alpha-tantalum hemicarbide, biaxially strained by +3% in the (11-20) plane, cell otherwise fixed by vdW-DF-C09 -> D(E) averaged from about 0.2 eV below to about 0.2 eV above EF 0.249 states/eV per atom
intermetallic YCo (Cmcm, orthorhombic) by HSEsol -> D(E) averaged from about 0.2 eV below to about 0.2 eV above EF 0.485 states/eV per atom, mean Fermi velocity ⟨vF⟩ 4.075 10⁵ m/s
intermetallic NiCuAl (Imma, orthorhombic), 1.5 GPa by DFT (r2SCAN) -> D(E) averaged from about 0.2 eV below to about 0.2 eV above EF 0.478 states/eV per atom
BaSrTiRuO6 (F-43m, cubic), +3% uniaxial deformation along [111] by DFT (PBEsol) -> D(E) averaged from about 0.2 eV below to about 0.2 eV above EF 0.279 states/eV per atom, near-EF spin polarization -53.78 %, maximum local spin moment 1.139 Bohr magnetons, elastic strain energy 8.184 meV/atom, longitudinal stress in uniaxial tension (+) or compression (−) 7.167 GPa